PBEsol gives C diffusion along the Σ5 (210)[001] symmetric tilt grain boundary in bcc Nb (remark: the same calculation in r2SCAN missed its lab check) an E_m(C_i) along [001] of 1.54 eV and an E_m(C_i) along [1-20] of 2.17 eV.